First-principles data

At the r2SCAN with HSE06's shift level, 53HfO2–24PbO–23ZnO glass (mol%) (remark: a learned potential made the glass) shows a calculated E_Tauc of 3.53 eV and a refractive index at a wavelength of 633 nm of 2.173.

At the r2SCAN with HSE06's shift level, La0.5Zr0.31Hf0.19O1.453N0.198 glass (remark: a learned potential made the glass) shows a calculated E_Tauc of 3.83 eV and a refractive index at a wavelength of 633 nm of 2.186.